| compound | space group | case | method | remark | result |
|---|---|---|---|---|---|
| triclinic HfSnSe4 | P-1, No. 2 | - | r2SCAN+D3(BJ) | - | density of electronic states g(E) within roughly 0.4 eV on either side of the Fermi level 0.234 states/eV per atom; G_Hill 16.97 GPa; modulus of elasticity (Hill average) 43.17 GPa; νH 0.272 |
| orthorhombic RuB2 | Pmmn, No. 59 | S-for-B substitution, 1/16 substitution | optPBE-vdW | - | substitution energy 2.78 eV |
| trigonal PdAl6Ge2 | P31m, No. 157 | neutral Ge monovacancy, 27-atom supercell, elemental reference states | PET-MAD-S 1.6 (machine-learned potential) | - | E_f 0.21 eV |
| trigonal HgBiAs | P3m1, No. 156 | (11-20) facet, 10.2 Å thick layer | MS-B86bl | - | EA 3.73 eV |
| monoclinic BaPt2Sb2 | C2/m, No. 12 | neutral Pt monovacancy (next to 1 Pt and 4 Sb), periodic cell with 40 atoms | rev-vdW-DF2 | - | density of electronic states g(E) within roughly 0.4 eV on either side of the Fermi level 0.489 states/eV per atom |
| orthorhombic Zr5C4N | Immm, No. 71 | (001) facet, 16.4 Å thick layer | DFT-PBEsol | - | WF 3.28 eV |
| orthorhombic Lu3In5 | Cmmm, No. 65 | - | r2SCAN+SOC | - | density of electronic states g(E) within roughly 0.4 eV on either side of the Fermi level 0.466 states/eV per atom |
| monoclinic ZrTa5C6 | P2/m, No. 10 | neutral Ta monovacancy (site 3 of 3), 24-atom supercell, elemental reference states | PET-OMat-S (machine-learned potential) | - | E_f 4.55 eV |
| orthorhombic Mg2ZnSn5O8 | Pmm2, No. 25 | In-for-Mg substitution (site 2 of 2), 1/4 substitution | DFT-r2SCAN | doubtful | net magnetic moment of the simulation cell (spin only) 0.000 Bohr magnetons; maximum local spin moment 0.000 Bohr magnetons |
| monoclinic TiMo3W2PtAl | Pm, No. 6 | - | DFT-PBEsol | - | polycrystalline longitudinal sound velocity 5.604 km/s; speed of sound (shear waves, polycrystal) 2.935 km/s; Debye temperature from elastic constants 394.4 K |
| cubic AgCuSn | F-43m, No. 216 | (110) facet, 4.3 Å thick layer | DFT-PBEsol | - | density of electronic states g(E) within roughly 0.2 eV on either side of the Fermi level 0.675 states/eV per atom |
| Y6P5As | C2/m | - | DFT-PBEsol | - | density of electronic states g(E) within roughly 0.4 eV on either side of the Fermi level 0.117 states/eV per atom |
| MgY2Pd3 | P4/mmm | - | r2SCAN+D3(BJ) | - | cell volume per atom 19.2 Å^3/atom |
| K3Na2I5 | Immm | - | PET-OMAD-S (machine-learned potential) | - | bulk modulus B0 13 GPa |
| tetragonal Ta2Ru | P4/mmm, No. 123 | (101) facet, 12.1 Å thick layer | AM05 | - | theoretical band gap 0.00 eV |
| triclinic Sc2Ti2N3 | P-1, No. 2 | C-for-N substitution (next to 4 Sc and 2 Ti), 1/15 substitution | DFT-PBEsol | - | density of electronic states g(E) within roughly 0.4 eV on either side of the Fermi level 0.413 states/eV per atom |